Simulation summary

AlH2F on Al/Ir-terminated IrAl(110); rev-vdW-DF2 (remark: a bond is so stretched that an adsorbate may be little more than its pieces); shortest bond from adsorbate Al to surface Ir 2.42 Å; shortest bond from adsorbate Al to surface Al 2.80 Å; shortest bond from adsorbate H to surface Ir 1.65 Å; Al-F bond length within the adsorbate 1.65 Å
AlCl adsorbed on Ir(111); rev-vdW-DF2; shortest bond from adsorbate Al to surface Ir 2.49 Å; Al-Cl bond length within the adsorbate 2.09 Å